DFT results

## trigonal ZrSiO4 (P-3m1, #164)
MACE-MPA-0 (machine-learned potential) results
heat of formation: -2.93 eV atom⁻¹
experiment: ZrSiO4 (phase not stated): formation enthalpy = -2023.8 kJ/mol (298 K)

## monoclinic TaNb3As2P2 (Cm, #8)
DFT-LDA results
remark: doubtful: it includes the strain energy of another functional's geometry
heat of formation: -0.91 eV atom⁻¹

## hexagonal Mn4GaAlO7 (P6_3/mmc, #194)
PBE+U results
heat of formation: -2.17 eV atom⁻¹

## monoclinic ZrTaTi2Ge2Si6 (C2, #5)
DFT (r2SCAN) results
heat of formation: -0.45 eV atom⁻¹